Crystal & Method & Remark & Shortest Al–Ru bond length between adsorbate and surface [Å] & Shortest Al_ads–Al_surf distance [Å] & Shortest C–Ru bond length between adsorbate and surface [Å] & Shortest Cl–Ru bond length between adsorbate and surface [Å] & d_max(Al-C) within the adsorbate [Å] & Al–H bond length in the adsorbate [Å] \\
\hline
Al(C2H5)2Cl adsorbed on Al/Ru-terminated RuAl(110) & rev-vdW-DF2 & some starts fell apart, so it may be short-lived & 2.46 & 2.69 & 2.36 & 2.59 & 2.19 & 2.00 \\